{"formula": "hydroxylated MgO(111), with 13.1 bridging OH per nm²", "case": "band of the O-H stretch of OH bonded to three Mg (6 modes per cell) at the reacting site before the step O-H* + HfCl4 → O-HfCl3* + HCl, lateral cell size 0.9 nm²", "xc": "PBEsol", "mean length of the stretching bonds [Å]": 0.963}
{"formula": "amorphous InGaZnO4 (cooled at 3 K/ps)", "case": "O atom (bonded to 2 In and 2 Zn; 2.80 Å from the defect) at an O vacancy holding two H (charge +2; as one H on metal and a hydroxyl; the missing O was bonded to 2 In, 1 Ga and 1 Zn; nearest metals Ga at 1.9 Å, Zn at 2.1 Å, In at 2.3 Å, In at 2.5 Å and Zn at 3.3 Å)", "xc": "LAK on r²SCAN geometries", "remark": "such values missed their lab check; a learned potential made the glass", "quadrupole coupling C_Q of ¹⁷O [MHz]": -1.86}